Calculated properties

Compound; Space group; System; Method; Result; expt.
Li₈LuScTi₄Te₁₃; No. 156; -; r²SCAN; "D_calc 5.19 g/cm³; energy relative to competing phases 43 meV atom⁻¹; cohesive energy 3.66 eV atom⁻¹; density of states at the Fermi level 0.16 per eV per atom"; -
HfRu₂Te₆; No. 58; -; r²SCAN+rVV10; "D_calc 8.42 g/cm³; energy relative to competing phases 153 meV atom⁻¹; cohesive energy 4.35 eV atom⁻¹; density of states at the Fermi level 0.20 per eV per atom"; -
PbRuTeO6; P-31c; -; r²SCAN+rVV10; "D_calc 6.98 g/cm³; energy relative to competing phases 26 meV atom⁻¹; cohesive energy 4.50 eV atom⁻¹"; -
Ag2HfVO5; Pna21; -; r²SCAN+U; "D_calc 7.19 g/cm³; energy relative to competing phases 161 meV atom⁻¹"; -
TiP₃N₆; No. 5; -; r²SCAN+rVV10; "D_calc 3.46 g/cm³; energy relative to competing phases 88 meV atom⁻¹; cohesive energy 5.15 eV atom⁻¹"; -
ZnSnSe₂; No. 31; -; r²SCAN+rVV10; "D_calc 5.66 g/cm³; energy relative to competing phases 26 meV atom⁻¹; cohesive energy 3.27 eV atom⁻¹"; -
diphosphorus triselenide; No. 15; spin polarisation off; r²SCAN+rVV10; "D_calc 3.72 g/cm³; cohesive energy 3.08 eV atom⁻¹"; -
HgGe₂Bi₂; No. 141; -; r²SCAN+rVV10; "D_calc 7.89 g/cm³; energy relative to competing phases 234 meV atom⁻¹; cohesive energy 2.56 eV atom⁻¹; density of states at the Fermi level 0.23 per eV per atom"; -
rhenium dinitride; No. 127; -; r²SCAN; "D_calc 14.16 g/cm³; energy relative to competing phases 634 meV atom⁻¹; density of states at the Fermi level 0.21 per eV per atom"; -
SrNiHf₂O₆; No. 63; -; r²SCAN+U; "D_calc 7.77 g/cm³; energy relative to competing phases 91 meV atom⁻¹"; -
CrWF7; P21; -; r²SCAN+U+rVV10; "D_calc 5.15 g/cm³; energy relative to competing phases 14 meV atom⁻¹"; -
MoSbO₅; No. 9; -; r²SCAN+rVV10; "D_calc 5.67 g/cm³; cohesive energy 5.13 eV atom⁻¹"; -
Co₄Si₃; No. 229; -; r²SCAN; "D_calc 6.87 g/cm³; energy relative to competing phases 118 meV atom⁻¹; cohesive energy 4.99 eV atom⁻¹; density of states at the Fermi level 0.26 per eV per atom"; -
Al₃C₂; No. 12; -; r²SCAN; "D_calc 2.84 g/cm³; energy relative to competing phases 130 meV atom⁻¹; cohesive energy 5.28 eV atom⁻¹; density of states at the Fermi level 0.06 per eV per atom"; -
Fe₇V₃O₁₆; No. 8; -; r²SCAN+U; "D_calc 4.76 g/cm³; energy relative to competing phases 68 meV atom⁻¹"; -
AlMo2N5; P-1; -; r²SCAN; "D_calc 4.25 g/cm³; energy relative to competing phases 86 meV atom⁻¹; cohesive energy 5.50 eV atom⁻¹"; -
FeNiAs; No. 129; -; r²SCAN; "D_calc 8.13 g/cm³; energy relative to competing phases 77 meV atom⁻¹; density of states at the Fermi level 0.69 per eV per atom"; -
Y₂Fe₃Si₄; No. 63; -; r²SCAN; "D_calc 5.26 g/cm³; cohesive energy 5.05 eV atom⁻¹; density of states at the Fermi level 0.468 per eV per atom"; -
Ni7(TeO3)6Cl2; R-3; -; r²SCAN+U; "D_calc 5.22 g/cm³; energy relative to competing phases -2 meV atom⁻¹"; -
Cu₇O₃; No. 47; -; r²SCAN; "D_calc 7.41 g/cm³; energy relative to competing phases 29 meV atom⁻¹; cohesive energy 4.01 eV atom⁻¹; density of states at the Fermi level 0.16 per eV per atom"; -
SrInRhO4; Pmc21; -; r²SCAN; "D_calc 7.07 g/cm³; energy relative to competing phases 19 meV atom⁻¹; cohesive energy 4.90 eV atom⁻¹"; -
yttrium phosphate; No. 62; -; r²SCAN; "D_calc 3.34 g/cm³; energy relative to competing phases 106 meV atom⁻¹; cohesive energy 6.34 eV atom⁻¹"; YPO4 (xenotime, I41/amd): density 4.277 g/cm³ (X-ray cell)
cobalt trifluoride; No. 15; -; r²SCAN+U; "D_calc 3.42 g/cm³; energy relative to competing phases 15 meV atom⁻¹"; CoF3 (hexagonal, R-3c): density 3.88 g/cm³
arsenic; No. 64; -; r²SCAN+rVV10; "D_calc 5.29 g/cm³; energy relative to competing phases -2 meV atom⁻¹; cohesive energy 3.06 eV atom⁻¹; density of states at the Fermi level 0.01 per eV per atom"; "density 5.577 g/cm³ (arsenolamprite, calculated from X-ray cell); As (R-3m): cohesive energy 72.3 kcal/mol"
LaVAl2; P-1; -; r²SCAN; "D_calc 4.95 g/cm³; energy relative to competing phases 92 meV atom⁻¹; cohesive energy 4.30 eV atom⁻¹; density of states at the Fermi level 0.73 per eV per atom"; -
Sb₂SiS₆; No. 13; -; r²SCAN+rVV10; "D_calc 3.33 g/cm³; energy relative to competing phases 74 meV atom⁻¹; cohesive energy 3.56 eV atom⁻¹"; -
KCu₂Cl₄F; No. 123; -; r²SCAN; "D_calc 3.48 g/cm³; energy relative to competing phases 115 meV atom⁻¹; cohesive energy 3.07 eV atom⁻¹; density of states at the Fermi level 0.18 per eV per atom"; -
Be2GeON2; Pmc21; -; r²SCAN; "D_calc 4.29 g/cm³; energy relative to competing phases 41 meV atom⁻¹; cohesive energy 5.44 eV atom⁻¹"; -
AlN; Pa-3; -; r²SCAN; "D_calc 3.40 g/cm³; energy relative to competing phases 459 meV atom⁻¹; cohesive energy 5.36 eV atom⁻¹"; "AlN (P63mc): density 3.255 g/cm³; AlN (hexagonal, P63mc): cohesive energy 5.8 eV per atom (atomization energy from thermochemical data at 298 K)"
Ba₂NiPdO₅; No. 2; -; r²SCAN+U; "D_calc 6.21 g/cm³; energy relative to competing phases 56 meV atom⁻¹"; -
RbLi5Ca3B21F6; P4/mmm; -; r²SCAN+rVV10; "D_calc 2.68 g/cm³; energy relative to competing phases 29 meV atom⁻¹; cohesive energy 5.55 eV atom⁻¹"; -
Ca₂Mg₃CdNiS₇; No. 7; -; r²SCAN; "D_calc 2.85 g/cm³; energy relative to competing phases 136 meV atom⁻¹; cohesive energy 4.02 eV atom⁻¹"; -